- Ir2SrAs2 in No. 139: r²SCAN formation energy from the elements -0.70 eV per atom
- ZrGe2N4 in No. 160: r²SCAN a-axis length 6.028 angstrom, cell parameter along the c axis 15.18 angstrom, ρ_calc 6.099 g/cm³, average nearest-neighbor distance ⟨d_NN⟩ 1.972 angstrom
- Ag2MgSiSe4 in No. 121: LDA average electron effective mass 0.10 m0
- In4HgAs4S in No. 160: SevenNet-l3i5+D3(BJ) (machine-learned potential) (remark: without LO-TO splitting) highest-frequency Γ mode without LO–TO splitting 288 cm⁻¹